Formula; Space group; Theory; Sr 4d projected DOS at the Fermi level (states/eV per Sr atom); Ca 3d projected DOS at the Fermi level (states/eV per Ca atom); Sn 5s projected DOS at the Fermi level (states/eV per Sn atom); Sn 5p projected DOS at the Fermi level (states/eV per Sn atom)
Sr2CaMg3Sn4; P-4m2; r²SCAN; 0.25; 0.17; 0.037; 0.48